InGaZnO4 with an amorphous structure, O atom (bonded to 2 In and 1 Ga; 3.96 Å from the defect) at interstitial H (charge +1; as a hydroxyl; nearest metals Ga at 2.4 Å, Ga at 2.6 Å, In at 2.7 Å, In at 2.8 Å and In at 2.8 Å); HSE06 on r2SCAN geometries (remark: such values missed their lab check; a learned potential made the glass); electric quadrupole coupling constant C_Q of the O-17 nucleus: 6.00 MHz